Simulation summary

- zincblende SiC, Co-on-Si substitution, total magnetic moment 1 μB for q = 0 and 2 μB for q = -1, metastable configuration at q = -1: HISS (remark: this method missed its lab check) (0/-1) charge transition level above the VBM 1.48 eV, (0/-1) charge transition level below the CBM 1.27 eV
- reaction Ir(cod)(Cp)* → Ir(Cp)* + cod* on Ir(211) precovered with 7.7 NH per nm², 1.82 nm² cell, cod: 1,5-cyclooctadiene: harmonic transition-state theory on optB88-vdW//rev-vdW-DF2 (remark: the same calculation in rev-vdW-DF2 missed its lab check on clean surfaces' barriers; DFT didn't follow the whole path; may be too fast, as any rise to the separated fragments isn't counted) log10 of the reactive sticking coefficient at 300 °C, neglecting site blocking by the layer -13.4
- Ru(0001), with a quarter layer of O in hcp hollows (2×2), band of the antisymmetric Ti-O stretch of O bonded to three Ru and Ti (mixed with the Ru-O stretch of O bonded to three Ru and Ti; one mode per cell) at the reacting site after the step TiCl4 → TiCl3* + Cl*, 1.0 nm² cell: r²SCAN+rVV10 (remark: such values missed their lab check in r2SCAN+rVV10; the product may have lower forms) harmonic vibrational wavenumber ν̃ 524 cm^-1
- Si₂N₂O with an amorphous structure, reaction Si-O + CH3OH → Si-OCH3 + H-O of one molecule with one Si-O bond, average of 3 typical bonds: rev-vdW-DF2 on r²SCAN+rVV10 geometries (remark: barely checked against measurements; a learned potential made the glass; probably about 0.2 eV too low, to judge by coupled cluster on molecules; at some sites the attacked bond doesn't fully break; at some sites a higher saddle may lie on the way; at some sites it includes the molecule's move from another atom, where it may react more easily) activation energy relative to the molecule's lowest-energy state next to the bond 2.13 eV
- diamond (C), S at a substitutional site, total magnetic moment 1 μB for q = +1 and 0 μB for q = 0: DD-r²SCAN total mass-weighted distortion ΔQ (+1/0) 1.78 amu^½ Å, maximum ionic displacement between the +1 and 0 charge states 0.18 Å
- gas-phase ion-pair formation e⁻ + Pt(MeCp)Me2(NH2) → Pt(MeCp)Me2⁺ + NH2⁻ + e⁻: r²SCAN-D4//ωB97X-D3(BJ) (remark: not checked against measurements) thermochemical onset at 0 K 8.13 eV
- amorphous In-Ga-Zn oxide (In:Ga:Zn = 2:3:1), O atom (bonded to 2 In, 1 Ga and 1 Zn; 3.59 Å from the defect) at interstitial H (charge -1; as a hydroxyl; nearest metals Ga at 2.6 Å, Ga at 2.6 Å, Ga at 2.8 Å, Ga at 3.4 Å and Zn at 3.4 Å): r2SCAN meta-GGA (remark: such values missed their lab check; a learned potential made the glass; it may ionize in a larger cell; metals trap two of the electrons, and in HSE06 such forms are almost never as stable as charge +1) C_Q(¹⁷O) -2.63 MHz, asymmetry parameter of the nuclear quadrupole interaction 0.56
- reaction Rh(EtCp)(cod)* → Rh(cyclo[CH2CH2CHCHCH2CHCHCH])(EtCp)* + H* on Rh(211) precovered with 7.9 O per nm², 1.78 nm² cell, cod: 1,5-cyclooctadiene: RPBE//rev-vdW-DF2 (remark: the layer rearranges into a higher form than its reference, and a lower one may exist; the reactant is unbound in this method, so this means little) E_a from the adsorbed reactant 2.63 eV
- cubic SrTiO₃ (Pm-3m) with F/(F+O) = 4.17% (2.1×10²¹ cm⁻³), non-SOC calculation, ordered array of neutral impurities, host at its undoped r2SCAN lattice constants: HSE06 on r²SCAN geometries (remark: not checked against measurements; forms that distort the whole host were lower; unreliable, as the coarse k-mesh may polarize the carriers falsely) VBM spin splitting (minority − majority) -0.010 eV, exchange splitting of the conduction band minimum (minority minus majority spin) 0.051 eV
- amorphous In-Ga-Zn-O (In:Ga:Zn = 4:1:1), O atom (bonded to 2 In and 1 Zn; 2.61 Å from the defect) at an O vacancy holding two H (charge 0; as two H on metals; the missing O was bonded to 3 In; nearest metals In at 2.1 Å, In at 2.2 Å, In at 2.2 Å, In at 3.0 Å and In at 3.4 Å): r2SCAN meta-GGA (remark: not checked against measurements; a learned potential made the glass; with the core hole its sign may differ) initial-state contribution to the O 1s binding energy shift from the average over O atoms in the defect-free film 0.15 eV, change in the atom's initial-state O 1s binding energy on introducing the defect 0.16 eV
- H diffusion in fcc Cu along the Σ3 (112) symmetric tilt grain boundary with tilt axis [11̄0]: DFT (PBEsol) (remark: the same calculation in r2SCAN missed its lab check) energy of substitutional H above the most favourable H configuration there 0.67 eV, energy of the H interstitial relative to the lowest-energy H configuration there 0.00 eV
- amorphous In-Ga oxide (In:Ga = 1:2), O atom (bonded to 1 In and 2 Ga; 3.32 Å from the defect) at an O vacancy (charge 0; the missing O was bonded to 3 In and 1 Ga; nearest metals Ga at 1.8 Å, In at 2.0 Å, In at 2.0 Å, In at 2.8 Å and In at 3.6 Å): HSE06 on r²SCAN geometries (remark: such values missed their lab check; a learned potential made the glass) C_Q(¹⁷O) 4.32 MHz
- W2C (P-31m), Be migration by the interstitial mechanism: r2SCAN meta-GGA Bader charge on Be at the saddle point 1.15 e, Be magnetic moment at the saddle point 0 μ_B, relaxation volume at the saddle point 9.1 Å^3, minimum Be-W distance at the transition state 2.05 Å, minimum Be-C distance at the transition state 2.66 Å
- amorphous In-Ga-Zn-O (In:Ga:Zn = 2:1:3), In atom (bonded to 6 O; to 5 O without the defect; 2.54 Å from the defect) at interstitial H (charge -1; as a hydroxyl; nearest metals Zn at 2.1 Å, Zn at 2.3 Å, Zn at 2.4 Å, In at 2.5 Å and In at 2.7 Å): r2SCAN meta-GGA (remark: not checked against measurements; a learned potential made the glass; the structure isn't a minimum in HSE06; metals trap two of the electrons, and in HSE06 such forms are almost never as stable as charge +1; includes a lasting rearrangement of the glass; without the cell's charged background, about 0.2 eV higher per unit of positive charge; with the core hole its sign may differ) initial-state contribution to the In 1s binding energy shift from the average over In atoms in the defect-free film 0.13 eV, change in the atom's initial-state In 1s binding energy on introducing the defect 0.10 eV
- amorphous indium zinc oxide with an atomic In:Zn ratio of 1:5, O atom (bonded to 1 In and 3 Zn at 1.98 to 2.28 Å), melt-quench model no. 6, without defects: LAK on r²SCAN geometries (remark: such values missed their lab check; a learned potential made the glass; the sign means little, as η is near 1) C_Q(¹⁷O) 2.63 MHz
- amorphous In-Ga oxide (In:Ga = 1:5), Ga atom (bonded to 4 O at 1.82 to 1.89 Å) (the 3rd highest in coupling of 5 such), defect-free, quenched sample 6: LAK on r²SCAN geometries (remark: such values missed their lab check; a learned potential made the glass) C_Q (e²qQ/h) of ⁷¹Ga -13.0 MHz
- a Ge dangling bond (backed by two O and one Ge) near the interface of GeO2 on Ge(001) (model 2), 1.1 Å into the amorphous GeO2 from interface 1, total charge 0, reaction: Ge• + HCl → Ge-Cl + H: r2SCAN meta-GGA (remark: one path at one site in one model; the released atom ends up bonded, not free; may include a change elsewhere in the stack; the start is hardly a minimum; only H's modes are counted, with one too many at the saddle; not checked against measurements) zero-point energy contribution to the forward reaction barrier for hydrogen (¹H) -0.031 eV, zero-point energy of the transition state minus that of the reactant state, with deuterium -0.022 eV, zero-point contribution to the barrier of the back reaction with hydrogen -0.103 eV, change in reverse barrier height due to zero-point energy, D case -0.073 eV, zero-point energy contribution to ΔE of reaction, with hydrogen 0.072 eV, zero-point energy correction to the reaction energy, with deuterium 0.051 eV
- TaBr adsorbed on Al-terminated Al3Ta(110) precovered with 17.9 Ta per nm², 1.4 nm² cell: optB88-vdW//rev-vdW-DF2 (remark: the same calculation in rev-vdW-DF2 missed its lab check on clean surfaces) E_f [reference phases: Ta(s), HBr(g), H₂(g)] -2.56 eV, weakening of adsorption relative to the clean surface (positive if weaker) -2.19 eV
- wurtzite AlN (No. 186), O-on-N substitution neighboring a Ga-on-Al substitution, charge 0, spin 1/2, about Cs symmetry, nucleus: N with 3 Al at 1.87 to 1.89 Å and 1 Ga at 1.96 Å, 1.96 Å from the atom with the most spin, mean of 2 alike: HSE06 hybrid DFT (remark: this charge is never the stable one) ¹⁴N Fermi contact hyperfine constant 24.0 MHz, dipolar hyperfine coupling T of ¹⁴N (A∥ = A_iso + 2T) 2.43 MHz, ¹⁴N nuclear quadrupole coupling constant 1.08 MHz, nuclear quadrupole coupling asymmetry η 0.14, integrated spin magnetization in the atom's Voronoi volume 0.054 electrons, l = 0 projected spin population in the atom's PAW sphere 0.007 electrons
- amorphous In-Ga-Zn-O (In:Ga:Zn = 1:1:4), O atom (of those within 4 Å) whose 1s level changes most at an O vacancy holding one H (charge -1; with two electrons trapped on metals): HSE06 on r²SCAN geometries (remark: such values missed their lab check; a learned potential made the glass; most sites may ionize in a larger cell; some sites include a lasting rearrangement of the glass; most sites are probably less stable than at charge +1) unsigned ¹⁷O QCC (C_Q), avg. of 22 sites 3.31 MHz, smallest magnitude of C_Q = e²qQ/h for ¹⁷O among 22 sites 1.09 MHz, ¹⁷O C_Q magnitude (max of 22 sites) 5.32 MHz, 1σ width of the distribution of oxygen-17 quadrupolar coupling (C_Q) magnitudes over 22 sites 1.22 MHz, size of the quadrupole coupling C_Q of ¹⁷O, mean over the 3 sites where it's bonded to 1 In, 1 Ga and 2 Zn 2.62 MHz, average magnitude of C_Q = e²qQ/h for ¹⁷O over the 4 sites with a bonding environment of 1 In and 3 Zn 2.51 MHz
- Cl₂ adsorbed on Ge(100)-(2×1) with one OH and one H per dimer, all OH on the same side of the row, coverage 0.78 per nm², reacted: split into Cl (on Ge) and Cl (unbound), 1 Cl-Cl bond opened: r²SCAN+rVV10 (remark: not checked against measurements; other products may be lower) reactive chemisorption energy, gas-phase reference (negative = exothermic) -3.22 eV
- α-cristobalite SiO₂(101) slab with 4.9 single Si–OH groups per square nanometer of surface, reaction O-H* + Ge2H6 → O-GeH3* + GeH4 (first ligand exchange; GeH3 = germyl), lateral cell size 1.63 nm²: transition-state theory on r²SCAN+rVV10 (remark: this method missed its lab check on barriers) log10(k/s⁻¹) from the adsorbed state at 300 °C -5.1, log10(k/s⁻¹) from the adsorbed state at 400 °C -2.7
- Si vacancy near the pseudomorphic Si₀.₅Ge₀.₅/Si(001) interface, 7.5 Å from interface 1 into the Si, bonded to 4 Si atoms: HISS (remark: one site in one model; the same calculation in HSE06 missed its lab check) spacing of the (q/q−1) and (q+1/q) charge transition levels, U_eff = ε(q/q−1) − ε(q+1/q), at q = +1 0.27 eV, spacing of the (q/q−1) and (q+1/q) charge transition levels, U_eff = ε(q/q−1) − ε(q+1/q), at q = 0 0.42 eV, spacing of the (q/q−1) and (q+1/q) charge transition levels, U_eff = ε(q/q−1) − ε(q+1/q), at q = -1 0.32 eV
- first transition state in the aqueous oxidation of the Si-Si bond of SiH(OH)-SiH2 in the ring SiH(OH)(SiH2)5 (a cluster model of amorphous silicon) by HO2⁻, 3 further explicit waters, etchant at 1 mol/L, multistep oxidation; at this point: Si-O forms: ωB97M-V/SMD//B3LYP-D4 Si–Si(leaving group) Wiberg bond index 0.94, IAO atomic charge at the Si centre 0.72 e, q_IAO(leaving Si) 0.16 e, Wiberg index of the developing Si···O bond 0.13
- polar orthorhombic (Pca21) Hf₀.₅Zr₀.₅O₂ with Sc on 3.12% of the cation sites and P on 3.12% of the cation sites, cell relaxed to zero stress, single Hf₁₅Zr₁₅ScPO₆₄ SQS, all units switched together through Pbcm, oxygen penetrating the cation planes: r2SCAN meta-GGA (remark: not checked against measurements) barrier height for polarization switching 164.8 meV per formula unit, total energy change on polarization reversal with the dopant configuration frozen 2.4 meV per formula unit, spontaneous polarisation along c, taken as half the switched charge 75.5 μC cm⁻²
- reaction Al(CH₃)₂Cl* + ZrBr₄* → Al(CH₃)₂BrCl* + ZrBr₃* on Al-terminated D023-ZrAl₃(110): RPBE//rev-vdW-DF2 (remark: the saddle is only one stage's, and another may be higher; a much lower path may exist; DFT didn't follow the whole path) activation barrier with respect to the separately adsorbed reactants 1.80 eV
- glassy Ga₂O₃, O vacancy with one H 3.4 Å away (charge 0; as H on metal; the missing O was bonded to 3 Ga; the metals nearest to the vacant site are Ga at 2.2 Å, Ga at 2.4 Å, Ga at 2.6 Å, Ga at 3.1 Å and Ga at 3.3 Å): HSE06 hybrid DFT (remark: not checked against measurements; a learned potential made the glass) energy of charge state q minus the mean energy of states q−1 and q+1 (q is never stable when positive) 1.05 eV
- single hafnium atom in place of Ti in the top plane of the Si/Ti-terminated C54 TiSi₂ (131) surface, indices refer to a cell with a < b < c: RPBE on rescaled rev-vdW-DF2 geometries (remark: the same calculation in rev-vdW-DF2 missed its lab check on pure metals) E_sub (Hf replacing Ti, solid Hf and Ti as references) 0.15 eV, energy of segregation from the corresponding site 4.6 Å deep to this site (negative if favorable) -0.19 eV
- initially bare GaAs(110), after adsorbing 1.5 H per nm², 1.35 nm² cell: r²SCAN+rVV10 mean Bader charge of added H bonded to 1 Ga -0.35 e, mean length of the H-Ga bonds formed by added H with Ga coordination number 1 1.552 Å
- SiO2 on the polar faces of 4H-SiC, Si dangling bond (backed by three O) with added Cl (charge 0; 5.0 Å into the amorphous SiO2 from the interface at the Si face (0001) of 4H-SiC; nearest its centre are Cl at 1.0 Å, Si at 1.0 Å and O at 2.1 Å) in a stack: PBEsol on HSE06 geometries (remark: atoms' shifts narrowly missed their lab check; one small model of the interface) Si 2p ΔBE due to the defect (initial state, single atom, r = 1.0 Å from the defect centre) 0.79 eV, O 1s ΔBE due to the defect (initial state, single atom, r = 2.1 Å from the defect centre) 0.15 eV, O 1s ΔBE due to the defect (initial state, single atom, r = 2.2 Å from the defect centre) 0.19 eV, O 1s ΔBE due to the defect (initial state, single atom, r = 2.3 Å from the defect centre) 0.23 eV, O 1s ΔBE due to the defect (initial state, single atom, r = 2.9 Å from the defect centre) -0.01 eV, O 1s ΔBE due to the defect (initial state, single atom, r = 3.0 Å from the defect centre) -0.06 eV
- gas-phase dissociative electron attachment e⁻ + Cu(nacnac)(CNMe) → Cu(nacnac) + CNMe⁻ (as loosely held pieces), CNMe: methyl isocyanide, nacnac: N,N'-dimethyl-2,4-pentanediiminato: PBE0-D3(BJ)//ωB97X-D3(BJ) (remark: not checked against measurements) thermochemical onset at 0 K 1.86 eV
- bilayer of H-WSeTe (Te-W-Se from the bottom) on H-WSeTe (Se-W-Te from the bottom) midway between AbA BaB and AbA CbC stacking, registry given bottom first, anions in caps: rev-vdW-DF2 (remark: not checked against measurements; sensitive to the choice of valence shells) energy difference ΔE with respect to the AbA BaB stacking order 43.59 meV per unit cell, van der Waals gap (distance between facing atomic planes) 3.711 Å